Computed values

When YBiO₂Cl₂ (space group P2₁/m) ((4,4) superlattice) is calculated with PBE, the calculated band gap is 3.37 eV. When Al2AsP (space group R3m) is calculated with LDA, the volume is 21.3 Å³ per atom. We ran r2SCAN+rVV10 on orthorhombic SiS₂ and found that its electron effective mass is 0.86 electron masses. When K₂ClI (space group R3̄m) is calculated with LDA, the density is 2.976 g/cm³, the mean distance to the nearest neighbour is 3.163 Å, the lattice constant a is 4.543 Å, the lattice constant c is 22.53 Å and the mean distance from I to its 6 nearest neighbours is 3.367 Å. When ZrNbN₂ (space group C2/m) is calculated with r²SCAN, the formation energy is -1.62 eV per atom. We ran PET-OMat-S (machine-learned potential) on BaSrPt2Al2 (space group Pmm2) (1 + 1 superlattice) and found that its shear modulus (Hill average) is 11.34 GPa, its Young's modulus (Hill average) is 31.69 GPa, its Poisson's ratio (Hill average) is 0.397, its longitudinal speed of sound in a polycrystal is 3.075 km/s, its transverse speed of sound in a polycrystal is 1.273 km/s and its elastic Debye temperature is 143.9 K. We ran HSE06 on a free-standing 2D crystal of Cr₂Se₂Te (untwisted bilayer, Te over deeper-lying Se) and found that its magnetic moment is 1.20 μB per atom. We ran PBE on MoWGe2Si2 (space group Cmm2) (2 + 2 superlattice) and found that its volume is 14.5 Å³ per atom.